Calculated properties

Ni4S (space group I-42m) (on the lattice of Pd4S) was studied in AM05, where its electronic DOS in a window of about ±0.4 eV centered on the Fermi energy equals 1.556 states/eV per atom, its DOS spin polarization near EF equals -47.25 % and its largest atomic spin magnetic moment equals 0.414 μB.
CaMg2Hf9P3 (space group P-3m1) was studied in HSE06, where its electronic DOS in a window of about ±0.4 eV centered on the Fermi energy equals 0.485 states/eV per atom.
Within rev-vdW-DF2, Ta2WVSe8 (space group P3m1) (remark: doubtful) is found to have an electronic DOS in a window of about ±0.4 eV centered on the Fermi energy of 0.479 states/eV per atom and a DOS spin polarization near EF of -7.49 %.
Within LDA, triclinic PtNbS2TeSe (space group P1, triclinic) (P1 atomic arrangement with 80% mixed pairs) is found to have an electronic DOS in a window of about ±0.4 eV centered on the Fermi energy of 0.494 states/eV per atom.
Within r2SCAN, V2GaS4 (space group I41/amd) (+2% uniaxial strain along [110], other dimensions held) is found to have an electronic DOS in a window of about ±0.4 eV centered on the Fermi energy of 0.449 states/eV per atom, a largest atomic spin magnetic moment of 2.080 μB, an E_strain of 3.302 meV per atom and a uniaxial stress (tension positive) of 2.772 GPa.
Within LDA, Ni6SiC2F6 (space group P-31m) is found to have an electronic DOS in a window of about ±0.4 eV centered on the Fermi energy of 0.169 states/eV per atom.
Within r2SCAN-L, trigonal ordered HfZrCSe0.5S0.5 (space group P3m1, trigonal) (P3m1 atomic arrangement with 5% mixed pairs) is found to have an electronic DOS in a window of about ±0.4 eV centered on the Fermi energy of 0.224 states/eV per atom.
monoclinic NiPtGe2 (space group Pm, monoclinic) (biaxial ε∥ = +1.2%, (100) plane) was studied in PBEsol, where its electronic DOS in a window of about ±0.4 eV centered on the Fermi energy equals 0.309 states/eV per atom, its E_strain equals 2.823 meV per atom and its average in-plane stress (tensile positive) equals 2.594 GPa.
Within r2SCAN, monoclinic Al8Pt4RhIr (space group P2/m, monoclinic) is found to have an electronic DOS in a window of about ±0.4 eV centered on the Fermi energy of 0.143 states/eV per atom, a Voigt–Reuss–Hill shear modulus of 98.17 GPa, a polycrystalline Young's modulus (Hill) of 249.4 GPa, a Poisson's ratio from the Hill-averaged bulk and shear moduli of 0.270, a polycrystalline longitudinal sound velocity of 5.549 km/s and a transverse wave speed cT in a polycrystalline solid of 3.113 km/s.
trigonal Pb3Pt3Se5Te (space group P3m1, trigonal) was studied in PBEsol, where its electronic DOS in a window of about ±0.4 eV centered on the Fermi energy equals 0.460 states/eV per atom.
Within HISS, Ba3EuTi4O10 (space group I4/mmm) is found to have an electronic DOS in a window of about ±0.4 eV centered on the Fermi energy of 0.126 states/eV per atom, a DOS spin polarization near EF of 72.28 % and a largest atomic spin magnetic moment of 6.917 μB.
cubic In3ZnAu2 (space group Pn-3m, cubic) (in the Au2Al3Zn lattice) was studied in optB88-vdW (remark: doubtful), where its electronic DOS in a window of about ±0.4 eV centered on the Fermi energy equals 0.318 states/eV per atom.
monoclinic Sb2AsTe (space group C2/m, monoclinic) was studied in LDA, where its electronic DOS in a window of about ±0.4 eV centered on the Fermi energy equals 0.587 states/eV per atom.
monoclinic TiZrHfN3 (space group P2/m, monoclinic) was studied in LAK, where its electronic DOS in a window of about ±0.4 eV centered on the Fermi energy equals 0.340 states/eV per atom.
USSe (space group Pnma) was studied in MVS (remark: doubtful: the run may have ended in a false, metastable or unconverged electronic or spin state), where its electronic DOS in a window of about ±0.4 eV centered on the Fermi energy equals 0.278 states/eV per atom, its DOS spin polarization near EF equals 81.52 % and its largest atomic spin magnetic moment equals 2.105 μB.
Within r2SCAN+rVV10, W2Ru2Cu3Ni (space group Cmmm) is found to have an electronic DOS in a window of about ±0.4 eV centered on the Fermi energy of 0.703 states/eV per atom.